## Ni2CuAl4 (R-3m)
r2SCAN results
density of states within about 0.2 eV of the Fermi level: 0.336 states/eV per atom

## LaPdSb2 (P4/nmm), (100) surface, 4.5 Å film
HSE06 results
remark: doubtful
density of states within about 0.2 eV of the Fermi level: 0.366 states/eV per atom